Simulation summary

GeInSbTe4, nanosheet, same cell size and shape as GeBiSbTe4; r²SCAN (remark: doubtful); work function Φ: 4.35 eV
K4PtPdF12 in R-3m; PBE (remark: doubtful); hole eff. mass (directional harmonic avg.): 9.335 m₀
YNbO4 (yttrium orthoniobate) in P-4m2, #115, at a pressure of 20 GPa; vdW-DF (remark: doubtful); average electron effective mass: 0.61 m₀
ordered Hf0.5Zr0.5O2 in P-4m2, #115, +1.6% [001] uniaxial strain; SevenNet-0 (machine-learned potential); ΔE vs. the undeformed cell: 1.844 meV atom⁻¹; stress along the uniaxial loading direction (positive for tension): 3.140 GPa
indium aluminum gallium phosphide In3AlGa2P6 in P31m, #157, +1% isotropic strain within the (0001) plane; PBEsol; volume: 23.1 Å^3/atom
SiGe2N4 in I-42d, -1% biaxial strain in the (001) plane; PBEsol; perpendicular strain ε⊥ along the (001) normal: 1.129 %
ZnS (zinc monosulfide) in P63mc, #186, +2% (0001) biaxial strain, out-of-plane dimension fixed; PET-OMat-S (machine-learned potential); ΔE vs. the undeformed cell: 8.245 meV atom⁻¹; average in-plane stress (tensile positive): 3.116 GPa
ordered InP0.5As0.5 in P3m1, #156; GFN1-xTB (tight binding); single-crystal elastic constant C44: 14.96 GPa; Poisson's ratio from the Hill-averaged bulk and shear moduli: 0.358; Vickers hardness HV from an empirical formula: 2.876 GPa; polycrystalline P-wave velocity: 4.101 km s⁻¹; transverse elastic wave velocity in the polycrystal: 1.930 km s⁻¹; ΘD (elastic): 214.9 K